[HSE06 on r2SCAN+rVV10 geometries] bilayer GaS (parallel, AbbA BccB stacking), under a vertical pressure of 1 GPa, sites lettered from the bottom, anions in capitals (remark: not checked against measurements): average electrostatic potential at the top-layer atoms relative to the bottom-layer atoms = -11.2 mV
[rev-vdW-DF2 with spin-orbit coupling] a bilayer of GaSe-type In2SSe (S-In-In-Se from the bottom) on GaSe-type In2SSe (Se-In-In-S from the bottom) in AbbA BccB stacking, sites lettered from the bottom, anions in capitals (remark: not checked against measurements): average electrostatic potential at the top-layer atoms relative to the bottom-layer atoms = 28.3 mV
[rev-vdW-DF2 with spin-orbit coupling] antiparallel ZnBr2 bilayer built from CdI2-type layers, AbC AcB stacked, sites lettered from the bottom, anions in capitals (remark: not checked against measurements): average electrostatic potential at the top-layer atoms relative to the bottom-layer atoms = 6.7 mV
[HSE06 on r2SCAN+rVV10 geometries] In2SeTe (GaSe structure) bilayer, AbbA BccB, layers ordered Se-In-In-Te then Te-In-In-Se going up, sites lettered from the bottom, anions in capitals (remark: not checked against measurements): average electrostatic potential at the top-layer atoms relative to the bottom-layer atoms = -27.5 mV